| Formula | Space group | Case | Functional | Remark | Result |
|---|---|---|---|---|---|
| cubic zirconium carbide | Fm-3m, cubic | F interstitial (F_{i}), alternative low-energy site, F kicks out a host C atom and occupies its site, coordinated by 6 Zr and 1 C, 0.21 Å from the nearest ideal C position, with host C displaced off-lattice | DFT (r2SCAN) | not checked against measurements | relative energy (above r2SCAN's most stable site, which has F next to 6 Zr and 1 C, host C displaced off the lattice sites; without zero-point energy) 0.13 eV |
| hexagonal tantalum disilicide | P6222, hexagonal | S interstitial (S_{i}), a further low-energy defect structure, host Si shifted out of lattice positions, 4 Si and 3 Ta around the S atom, which lies 0.83 Å from the closest ideal Si site | r²SCAN+rVV10 on rescaled r²SCAN geometries | not checked against measurements | relative energy (above r2SCAN's most stable site, which has S next to 3 Si and 4 Ta, host Si displaced off the lattice sites; without zero-point energy) 0.14 eV |